DFT results

Calculations on BaHCl₂ [P2/m, monoclinic] with PBEsol yield an incompressibility of 34 GPa.
With HSE06, we obtain for HfSnSiGeO₇ [P1, triclinic] (-3.6% axial strain in the [001] direction) a theoretical minimum direct band gap of 4.187 eV.